Simulation summary

According to HSE06+D3(BJ), BiSb3SSeTe4 (Cm) (remark: doubtful: it includes the strain energy of another functional's geometry) has an energy of mixing from Sb4SSeTe4 and Bi4SSeTe4 in the Cm structure of 6.509 meV/atom.